According to rev-vdW-DF2//r2SCAN+rVV10, the reaction [C4H7O2]* + Hf(NMe2)4 → NMe2* + [C4H7O2]Hf(NMe2)3* (Hf(NMe2)4 = tetrakis(dimethylamido)hafnium) at a full inhibitor layer of butanoic acid (bound by nPrCOOH → C4H7O2* + ½ H2; 6.1 per nm²), less one molecule per cell, on bare Cu(111) (1.48 nm² cell) (remark: not checked against measurements) has a ΔE‡ relative to the separated reactants of 2.30 eV and an E_TS − E_IS, with the adsorbed state as initial state (IS) of 2.81 eV. At the r2SCAN+rVV10 level, the reaction O-[C3H9Si]* + Ta(NtBu)(NMe2)3 → O-Ta(NtBu)(NMe2)2* + [C3H9Si]NMe2 (Ta(NtBu)(NMe2)3 = (tert-butylimido)tris(dimethylamido)tantalum) at a full inhibitor layer of (dimethylamino)trimethylsilane (bound by SiMe3(NMe2) + H* → SiC3H9* + C2H7N; 2.8 per nm²) on amorphous SiO2 with 4.1 OH per nm² (1.45 nm² cell) (remark: not checked against measurements; from a constrained structure, not a true saddle; one patch of a glass that a learned potential made; the slab has a lower form) shows a ΔE‡ relative to the separated reactants of 1.94 eV and an E_TS − E_IS, with the adsorbed state as initial state (IS) of 2.61 eV. According to rev-vdW-DF2//r2SCAN+rVV10, the reaction Ru(tmm)(CO)3 → Ru(tmm)(CO)2* + CO* (Ru(tmm)(CO)3 = tricarbonyl(trimethylenemethane)ruthenium) at a full inhibitor layer of FC6H4NH2 (bound by FC6H4NH2 → C6H5NF* + ½ H2; 2.5 per nm²), less one molecule per cell, on Ru (0001), bare (1.57 nm² cell) (remark: not checked against measurements; the top may be a constrained point on the way into the layer) has a ΔE‡ relative to the separated reactants of 0.06 eV and a TS energy on the inhibited surface relative to that on the uninhibited surface, each at its best site of 3.40 eV. According to HSE06-D3(BJ)//r2SCAN+rVV10, the reaction O-[C3H9Si]* + Hf(NO3)4 → O-Hf(NO3)3* + [C3H9Si]NO3 at a full inhibitor layer of (dimethylamino)trimethylsilane (bound by SiMe3(NMe2) + H* → SiC3H9* + C2H7N; 2.5 per nm²), less one molecule per cell, on amorphous HfO2 with 6.7 OH/nm² (1.19 nm² cell) (remark: not checked against measurements; one patch of a glass that a learned potential made) has a ΔE‡ relative to the separated reactants of 0.08 eV, an E_TS − E_IS, with the adsorbed state as initial state (IS) of 2.10 eV, a reaction energy from the separated reactants to the adsorbed products of -0.51 eV and a reaction energy from the separated reactants to the separated products of -0.08 eV. At the rev-vdW-DF2//r2SCAN+rVV10 level, the reaction [C8H17S]* + HfCp(NMe2)3 → NMe2* + [C8H17S]Hf(C5H5)(NMe2)2 (HfCp(NMe2)3 = (cyclopentadienyl)tris(dimethylamido)hafnium) at a full inhibitor layer of 1-octanethiol (bound by OctSH → C8H17S* + ½ H2; 6.1 per nm²) on W (110), bare (1.48 nm² cell) (remark: not checked against measurements; an inhibitor lifts off the surface, over an unknown barrier; from a constrained structure, not a true saddle) shows a ΔE‡ relative to the separated reactants of 10.41 eV and an E_TS − E_IS, with the adsorbed state as initial state (IS) of 10.85 eV. According to rev-vdW-DF2//r2SCAN+rVV10, the reaction O-H* + Hf(NMe2)4 → O-Hf(NMe2)3* + HNMe2 (Hf(NMe2)4 = tetrakis(dimethylamido)hafnium) at a full inhibitor layer of 3-hexyne (bound by hexyne → C6H10*; 0.6 per nm²) on amorphous RuO2 film on Ru(0001) bearing 3.8 OH/nm² (model of the native oxide on Ru) (1.57 nm² cell) (remark: not checked against measurements; an unconfirmed saddle; its electronic state is in doubt; one patch of a glass that a learned potential made) has a ΔE‡ relative to the separated reactants of -1.99 eV, an E_TS − E_IS, with the adsorbed state as initial state (IS) of 0.61 eV and a TS energy on the inhibited surface relative to that on the uninhibited surface, each at its best site of 0.80 eV. According to r2SCAN+rVV10, the reaction O-H* + AlMe2(OiPr) → O-AlMe2* + iPrOH (AlMe2(OiPr) = isopropoxodimethylaluminium) at a full inhibitor layer of (dimethylamino)trimethylsilane (bound by SiMe3(NMe2) + H* → SiC3H9* + C2H7N; 2.7 per nm²) on amorphous Al2O3 with 7.2 OH per nm² (1.11 nm² cell) (remark: not checked against measurements; one patch of a glass that a learned potential made; the slab has a lower form; the top may be a constrained point on the way into the layer) has a ΔE‡ relative to the separated reactants of -0.26 eV and an E_TS − E_IS, with the adsorbed state as initial state (IS) of 1.06 eV. At the optB88-vdW//r2SCAN+rVV10 level, the reaction MoCl5 → MoCl4* + Cl* at a full inhibitor layer of diethyl disulfide (bound by Et2S2 → 2 C2H5S*; 2.8 per nm²) on bare TiN(100) (1.78 nm² cell) (remark: not checked against measurements; the top may be a constrained point on the way into the layer) shows a ΔE‡ relative to the separated reactants of -0.83 eV and a TS energy on the inhibited surface relative to that on the uninhibited surface, each at its best site of 4.24 eV.